Calculated properties

Calculations on a Zn atom (bonded to 4 O at 1.84 to 2.07 Å) in a-InZnO (In:Zn = 1:5) (defect-free, quenched sample 3) with DFT-r2SCAN (remark: such values missed their lab check; a learned potential made the glass) yield a quadrupole coupling C_Q of ⁶⁷Zn of 32.8 MHz and a field-gradient asymmetry η of 0.25.

Calculations on a Zn atom (bonded to 3 O and 1 H; to 5 O without the defect; 1.71 Å from the defect) at an O vacancy holding one H (charge -1; as H on metal; the missing O was bonded to 1 In and 3 Zn; nearest metals Zn at 1.9 Å, Zn at 2.1 Å, In at 2.3 Å, Zn at 2.4 Å and Zn at 2.8 Å) in a-InZnO (In:Zn = 1:2) with LAK on r²SCAN geometries (remark: such values missed their lab check; a learned potential made the glass; it may ionize in a larger cell; metals trap two of the electrons, and in HSE06 such forms are almost never as stable as charge +1) yield a quadrupole coupling C_Q of ⁶⁷Zn of -19.1 MHz.

Calculations on a Zn atom (bonded to 3 O; to 4 O without the defect; 2.33 Å from the defect) at an O vacancy (charge +2; the missing O was bonded to 2 Ga and 1 Zn; nearest metals Zn at 2.3 Å, Ga at 2.9 Å, Ga at 2.9 Å, Zn at 3.0 Å and Zn at 3.2 Å) in amorphous Ga-Zn oxide (Ga:Zn = 1:5) with HSE06 on r²SCAN geometries (remark: such values missed their lab check; a learned potential made the glass; includes a lasting rearrangement of the glass) yield a quadrupole coupling C_Q of ⁶⁷Zn of 49.5 MHz.

Calculations on a Zn atom (bonded to 4 O; 3.24 Å from the defect) at an O vacancy holding two H (charge 0; as two H on metals; the missing O was bonded to 1 Ga and 3 Zn; nearest metals Ga at 1.8 Å, Zn at 2.1 Å, Zn at 2.2 Å, Zn at 3.1 Å and Zn at 3.2 Å) in a-GaZnO (Ga:Zn = 1:2) with LAK on r²SCAN geometries (remark: such values missed their lab check; a learned potential made the glass; includes a lasting rearrangement of the glass) yield a quadrupole coupling C_Q of ⁶⁷Zn of 38.5 MHz.